Formula & Case & Theory & Remark & Result \\
\hline
rutile GeO2 (P42/mnm) doped with Cl on 1.04% of the O sites (7.5×10²⁰ cm⁻³) & without spin-orbit coupling, periodic arrangement of neutral dopant atoms, undoped bulk r2SCAN cell dimensions & LAK on r2SCAN geometries & not checked against measurements & dopant scattering strength for electrons 1.07 eV from the band edge at scattering vector 0.62 Å⁻¹, as rms matrix element times cell volume 89 eV Å³ \\
MgZnO2 (Pmc21) with Al replacing 12.5% of the Mg atoms, i.e. 2.6×10²¹ Al atoms per cm³ & ordered-alloy model without spin-orbit coupling, periodic arrangement of neutral dopant atoms, undoped bulk r2SCAN cell dimensions & LAK on r2SCAN geometries & not checked against measurements & dopant scattering strength for electrons 1.88 eV from the band edge at scattering vector 0.96 Å⁻¹, as rms matrix element times cell volume 16 eV Å³ \\